- 4H-silicon carbide, Sb_C defect, 4H polytype, C(h) site, q = +1, no phonon-carrier scattering, defect concentration 1×10²⁰ cm⁻³, directionally averaged: HSE06 (partly with r²SCAN force constants) + T-matrix and Boltzmann transport (remark: the same calculation in r2SCAN missed its lab check on dopants that give free carriers; the defect's scattering is probably a little low; from a small supercell, whose images affect the defect strongly) κ_lat at 300 K with the defect modeled as a pure force-constant perturbation 305 W m⁻¹ K⁻¹